First-principles data

r2SCAN predicts that Co2HfSi2 (I4/mmm, #139) (-0.75% (100) biaxial strain) (remark: without LO-TO splitting) has a highest Γ-point phonon frequency of 548 cm⁻¹.

SevenNet-0 (machine-learned potential) gives Nb4CuGaC2 (P-6m2, #187) a G_VRH of 51.97 GPa, a Hill-averaged Young's modulus of 139.7 GPa, an elastic stiffness c11 of 204.9 GPa, an elastic stiffness c12 of 113.2 GPa, an elastic stiffness c13 of 121.0 GPa and an elastic stiffness c33 of 221.8 GPa.

r2SCAN predicts that ScVF6 (Fm-3m, #225) has a mean atomic volume of 15 A^3/atom.

PET-MAD-S 1.6 (machine-learned potential) gives Al5P2AsSb2 (I-4m2, #119) a K0 of 64 GPa.

MACE-MPA-0 (machine-learned potential) predicts that La2LiCuSi2 (P-6m2, #187) has a K0 of 56 GPa.

SevenNet-l3i5 (machine-learned potential) predicts that V5TaIr2 (P-4m2) has a G_VRH of 46.88 GPa, a Hill-averaged Young's modulus of 132.0 GPa, an elastic stiffness c11 of 314.2 GPa, an elastic stiffness c12 of 234.9 GPa, an elastic stiffness c13 of 184.5 GPa and an elastic stiffness c33 of 314.2 GPa.

vdW-DF-C09 gives Mg4LaY (F-43m, #216) (-4.5% (110) biaxial strain) a wavenumber of the lowest-lying optical phonon at the Brillouin zone centre (negative if imaginary) of 78.27 cm⁻¹.

LDA gives B6Si (R-3m, #166) (remark: doubtful: it includes the strain energy of another functional's geometry) a formation enthalpy of 0.1 eV per atom. In experiments on B6Si (phase not stated), the formation enthalpy is -122 kJ/mol.

HSE06 gives TiCuSiP (P4/nmm, #129) (using the ZrCuSiP cell parameters) a calculated band-gap energy of 0.0 eV.

LDA predicts that CdZn4SeTe4 (R3m) has a calculated minimum direct band gap of 0.390 eV.

HSE06 predicts that ScTiAuGa (P4mm, #99) has a mean density of states in a window of roughly ±0.2 eV centred on EF of 0.569 states/eV per atom, a mean Fermi speed of 4.221 10⁵ m/s, a G_VRH of 48.63 GPa, a Hill-averaged Young's modulus of 127.8 GPa, an elastic stiffness c11 of 146.8 GPa and an elastic stiffness c12 of 89.95 GPa.

r2SCAN predicts that AgInTe2 (I-42m) (+1% biaxial strain in the (110) plane) has a wavenumber of the lowest-lying optical phonon at the Brillouin zone centre (negative if imaginary) of 34.30 cm⁻¹, an orientationally averaged electronic relative permittivity εr,∞ of 7.513 and a n∞ (orientational average) of 2.741. In the lab, unstrained AgInTe2 (I-42d) shows an electronic permittivity of 6.48 (300 K, E perpendicular to [111]). In the lab, unstrained AgInTe2 (chalcopyrite, I-42d) shows a refractive index of 3.4.

AK13 gives GaAl2P3 (Imm2, #44) (+2% (001) biaxial strain) a calculated minimum direct band gap of 3.196 eV.

PBEsol+SOC gives MnFe2Ni (I4/mmm, #139) (+2% (001) biaxial strain) (remark: doubtful) a total magnetic moment per atom of 0.5 Bohr magnetons per atom.

HSE06 predicts that Rb2Cu2HfS4 (C222, #21) has a formation enthalpy of -1.2 eV per atom.

N12 predicts that Al3BP3Sb (P3m1, #156) has a formation enthalpy of 0.0 eV per atom.